Simulation summary

At the HSE06 level, orthorhombic Tm2TiO5 (space group Cmcm) (remark: 4f levels left out) shows a computed band gap of 4.9 eV.
At the HSE06 level, monoclinic Ca2(O2)F2 (space group C2/m) shows a computed band gap of 5.8 eV.
According to r²SCAN, cubic Be15CoS16 (space group I-43m) has a computed band gap of 2.1 eV.
According to HSE06, orthorhombic FeSb3O7 (space group C2221) has a computed band gap of 0.4 eV.
According to HSE06, cubic GeSi7 (space group P-43m) has a computed band gap of 0.9 eV.
According to HSE06, delafossite LaCuO2 (space group R-3m) has a computed band gap of 3.9 eV.
At the evGW0 level, Mg2TeSe (space group I-42d) shows a computed band gap of 4.3 eV.
According to r²SCAN+rVV10, IrCuAl2 (space group P4/mmm) has a computed band gap of 0.0 eV.
According to r²SCAN, tetragonal PtTh4Te4 (space group P4/mcc) has a computed band gap of 0.0 eV.
According to HSE06, thortveitite-type zinc pyrovanadate has a computed band gap of 4.0 eV.
According to HSE06, triclinic Li12Mo5O17 (space group P-1) has a computed band gap of 1.1 eV.
At the HSE06 level, YPS4 (space group I41/acd) shows a computed band gap of 3.2 eV.
At the TASK level, double perovskite Ca2InTaO6 shows a computed band gap of 5.3 eV.
At the G0W0 with spin-orbit coupling level, tetragonal Cs4HfSe4 (space group I-42m) shows a computed band gap of 4.5 eV.
At the HSE06 level, monoclinic BaSrPrNbO6 (space group P21) (remark: 4f levels left out) shows a computed band gap of 4.6 eV.
At the GW (G₀W₀@r²SCAN) level, orthorhombic NaScTiO4 (space group Pmc21) (start: r²SCAN) shows a computed band gap of 4.7 eV.